DFT results

| crystal | system | theory | remark | result |
|---|---|---|---|---|
| amorphous SiO<sub>2</sub> with 4.1 OH/nm² | reaction O-H* + Mo(NtBu)2(NMe2)2 → O-Mo(NtBu)2(NMe2)* + HNMe2 (Mo(NtBu)2(NMe2)2 = bis(tert-butylimido)bis(dimethylamido)molybdenum) at a full inhibitor layer of acetic acid (bound by AcOH + OH* → C2H3O2* + H2O; 3.4 per nm²), less one molecule per cell,, 1.45 nm² cell, gas at 10 Pa | transition-state theory on ωB97M-V//r²SCAN+rVV10 | not checked against measurements; an unconfirmed saddle; one patch of a glass that a learned potential made; the slab has a lower form; with estimated vibrations | Arrhenius activation energy E<sub>a</sub> with the adsorbed state as initial state, T = 250 °C 0.18 eV; base-10 logarithm of the unimolecular rate constant from the adsorbed state in s⁻¹ at 250 °C 10.6; log10 k<sub>r</sub> (reverse reaction, k<sub>r</sub> in s⁻¹) at 250 °C 9.5; log10 of the reaction probability at 250 °C -0.3 |
| Ru (0001), bare | reaction [CH3O3S]* + HfCl4 → Cl* + [CH3O3S]HfCl3* at a full inhibitor layer of methanesulfonic acid (bound by MeSO3H → CH3SO3* + ½ H2; 5.7 per nm²), less one molecule per cell,, 1.57 nm² cell, gas at 10 Pa | transition-state theory on r²SCAN+rVV10 | not checked against measurements; from a constrained structure, not a true saddle; the top may be a constrained point on the way into the layer; with estimated vibrations | Arrhenius activation energy E<sub>a</sub> with the adsorbed state as initial state, T = 250 °C 0.97 eV; log₁₀ of the Arrhenius prefactor for the surface reaction starting from the adsorbed state, in s⁻¹, at 250 °C 12.6; base-10 logarithm of the unimolecular rate constant from the adsorbed state in s⁻¹ at 250 °C 3.3; log10 k<sub>r</sub> (reverse reaction, k<sub>r</sub> in s⁻¹) at 250 °C -1.9; log10 of the forward turnover frequency in s⁻¹ at 250 °C, neglecting the reverse reaction 2.8 |
| β-Si3N4(0001) with 6.0 OH and 6.0 NH per nm² | reaction O-H* + MoCl5 → O-MoCl4* + HCl at a full inhibitor layer of (dimethylamino)trimethylsilane (bound by SiMe3(NMe2) + H* → SiC3H9* + C2H7N; 2.0 per nm²), 1.50 nm² cell, gas at 10 Pa | transition-state theory on optB88-vdW//r²SCAN+rVV10 | not checked against measurements; from a constrained structure, not a true saddle; the slab has a lower form; with estimated vibrations | Arrhenius activation energy E<sub>a</sub> with the adsorbed state as initial state, T = 400 °C 1.84 eV; base-10 logarithm of the unimolecular rate constant from the adsorbed state in s⁻¹ at 400 °C -1.6; log10 of the reaction probability at 400 °C -14.8 |
| amorphous Al<sub>2</sub>O<sub>3</sub> with 7.2 OH/nm² | reaction [C5H7O2]* + Mo(PhEt)2 → [C5H7O2]Mo(PhEt)* + PhEt (Mo(PhEt)2 = bis(ethylbenzene)molybdenum) at a full inhibitor layer of acetylacetone (enol) (bound by Hacac + OH* → C5H7O2* + H2O; 3.6 per nm²), less one molecule per cell,, 1.11 nm² cell, gas at 10 Pa | transition-state theory on optB88-vdW//r²SCAN+rVV10 | not checked against measurements; a lower path may exist; crowded by its periodic images; from a constrained structure, not a true saddle; one patch of a glass that a learned potential made; the slab has a lower form; with estimated vibrations | Arrhenius activation energy E<sub>a</sub> with the adsorbed state as initial state, T = 250 °C 2.80 eV; base-10 logarithm of the unimolecular rate constant from the adsorbed state in s⁻¹ at 250 °C -14.7 |
| F-terminated amorphous HfO<sub>2</sub> (6.7 F nm⁻²) | reaction F* + aniline → NHPh* + HF, 1.19 nm² cell, gas at 10 Pa | transition-state theory on rev-vdW-DF2//r²SCAN+rVV10 | this method missed its lab check on sticking probabilities; includes a rearrangement of the surface; one patch of a glass that a learned potential made; the slab has a lower form | Arrhenius activation energy E<sub>a</sub> with the adsorbed state as initial state, T = 250 °C 2.13 eV; base-10 logarithm of the unimolecular rate constant from the adsorbed state in s⁻¹ at 250 °C -8.0 |